First-principles data

At the DFT (r2SCAN) level, an O atom (bonded to 1 Ga and 3 Zn; 2.84 Å from the defect) at an O vacancy holding one H (charge +1; as H on metal; the missing O was bonded to 3 In and 1 Ga; nearest metals In at 2.1 Å, In at 2.2 Å, Ga at 2.3 Å, In at 2.3 Å and Ga at 3.3 Å) in non-crystalline InGaZnO4 (remark: not checked against measurements; a learned potential made the glass; without the cell's charged background, about 0.2 eV higher per unit of positive charge; with the core hole its sign may differ) shows an O 1s binding energy shift in the initial-state approximation, relative to the O mean in the pristine film of 0.33 eV and an O 1s binding energy shift in the initial-state approximation, relative to the same atom without the defect of -0.13 eV.
At the DFT (r2SCAN) level, an O atom (bonded to 3 Ga and 1 Zn; 2.55 Å from the defect) at an O vacancy (charge +2; the missing O was bonded to 3 Ga; nearest metals Ga at 2.3 Å, Ga at 2.6 Å, Ga at 2.8 Å, Ga at 2.8 Å and Zn at 2.9 Å) in amorphous In-Ga-Zn-O (In:Ga:Zn = 1:3:2) (remark: not checked against measurements; a learned potential made the glass; without the cell's charged background, about 0.2 eV higher per unit of positive charge; with the core hole its sign may differ) shows an O 1s binding energy shift in the initial-state approximation, relative to the O mean in the pristine film of 0.39 eV and an O 1s binding energy shift in the initial-state approximation, relative to the same atom without the defect of 0.22 eV.
At the DFT (r2SCAN) level, an O atom (bonded to 3 In; 2.64 Å from the defect) at an O vacancy holding one H (charge +1; as H on metal; the missing O was bonded to 1 In and 2 Ga; nearest metals Ga at 1.8 Å, In at 2.3 Å, Ga at 2.7 Å, In at 3.6 Å and In at 3.6 Å) in amorphous In-Ga-Zn-O (In:Ga:Zn = 4:1:1) (remark: not checked against measurements; a learned potential made the glass; without the cell's charged background, about 0.2 eV higher per unit of positive charge; with the core hole its sign may differ) shows an O 1s binding energy shift in the initial-state approximation, relative to the O mean in the pristine film of 0.15 eV and an O 1s binding energy shift in the initial-state approximation, relative to the same atom without the defect of 0.00 eV.
According to DFT (r2SCAN), an O atom (bonded to 1 In, 1 Ga and 2 Zn; 3.08 Å from the defect) at interstitial H (charge -1; as H on metal; nearest metals Zn at 1.6 Å, Zn at 1.7 Å, In at 2.6 Å, Ga at 2.9 Å and Zn at 3.2 Å) in amorphous In-Ga-Zn-O (In:Ga:Zn = 2:1:1) (remark: not checked against measurements; a learned potential made the glass; usually not the lowest form at this charge; includes a lasting rearrangement of the glass; without the cell's charged background, about 0.2 eV higher per unit of positive charge; with the core hole its sign may differ) has an O 1s binding energy shift in the initial-state approximation, relative to the O mean in the pristine film of 0.19 eV and an O 1s binding energy shift in the initial-state approximation, relative to the same atom without the defect of 0.28 eV.